## the gas-phase dissociation GeMe3(dmp) → GeMe2(dmp) + CH3, dmp: 3-dimethylaminopropyl
B2GP-PLYP-D3(BJ)//ωB97X-D3(BJ) results
remark: not checked against measurements
energy required to break the bond at T = 0 K: 3.33 eV

## gas-phase dissociation LaH(tBu)2 → La(tBu)2 + H
r2SCAN-D4//ωB97X-D3(BJ) results
remark: not checked against measurements
energy required to break the bond at T = 0 K: 2.78 eV

## gas-phase dissociation CuCp(OH2) → CuCp + H2O
CCSD(T)//ωB97X-D3(BJ) results
remark: not checked against measurements
energy required to break the bond at T = 0 K: 0.96 eV

## vapor-phase elimination of atomic Cl from TeCl(NiPr2) to give Te(NiPr2)
PBE0-D3(BJ)//ωB97X-D3(BJ) results
remark: not checked against measurements
energy required to break the bond at T = 0 K: 2.74 eV

## the gas-phase dissociation Ti(OMe)4(SMe2) → Ti(OMe)4 + Me2S
r2SCAN-D4//ωB97X-D3(BJ) results
remark: not checked against measurements
energy required to break the bond at T = 0 K: 0.33 eV

## gas-phase dissociation MgCp(iPr) → MgCp + iPr
r2SCAN-D4//ωB97X-D3(BJ) results
remark: not checked against measurements
energy required to break the bond at T = 0 K: 1.88 eV

## vapor-phase elimination of atomic F from SnF4(NH3) to give SnF3(NH3)
CCSD(T)//ωB97X-D3(BJ) results
remark: not checked against measurements
energy required to break the bond at T = 0 K: 4.94 eV

## THF-ligated NbCl5 losing atomic Cl in the gas phase to form NbCl4(thf), thf: tetrahydrofuran
B2GP-PLYP-D3(BJ)//ωB97X-D3(BJ) results
remark: not checked against measurements
energy required to break the bond at T = 0 K: 3.03 eV

## VCl3 + NiPr2 dissociation channel of the isolated VCl3(NiPr2) molecule
ωB97M-V//ωB97X-D3(BJ) results
remark: not checked against measurements
energy required to break the bond at T = 0 K: 2.64 eV